With DFT-r2SCAN, we obtain for a free-standing 3.94 nm thick (0001) film of Ti in P63/mmc (17 atomic layers, 300 K, current along [11-20], by projection on atomic spheres) (remark: magnetic here, unlike the bulk, perhaps spuriously; functionals differ widely on its moments) a share of the ballistic conductance carried by surface states (over 75% of their weight within 5 Å of the surface) of 4 %.